[LAK on r²SCAN geometries] amorphous InGaZnO4 of low density (4.75 g/cm³), Zn atom (bonded to 4 O at 1.89 to 2.21 Å), defect-free, quenched sample 1 (remark: such values missed their lab check; a learned potential made the glass; the sign means little, as η is near 1): nuclear quadrupole coupling constant C_Q of ⁶⁷Zn = 28.0 MHz